First-principles data

Compound  Space group  Case  Theory  Result
monoclinic In6Mg6Sr  C2/m  neutral native In interstitial, simulation box of 26 atoms  DFT-PBEsol  electronic density of states near the Fermi level (within about 0.4 eV) 0.370 states/eV per atom
HfTiGe  P31m  -  DFT-PBEsol  electronic density of states near the Fermi level (within about 0.4 eV) 0.645 states/eV per atom
Fe7Pt3Ni2  P2/m  neutral O interstitial, 24-atom cell  DFT-HSE06  electronic density of states near the Fermi level (within about 0.4 eV) 0.343 states/eV per atom; spin polarization ratio near the Fermi energy -47.68 %; total spin magnetic moment of the cell 49.45 Bohr magnetons; maximum local spin moment 3.328 Bohr magnetons
rhombohedral NiS2Te  R-3m  neutral S vacancy, simulation box of 28 atoms  TASK  electronic density of states near the Fermi level (within about 0.4 eV) 0.525 states/eV per atom